{"compound": "SnAl₂Si₂", "space_group": "Pmma", "system": "non-spin-polarized", "method": "r2SCAN", "ΔE_f [eV per atom]": 0.06}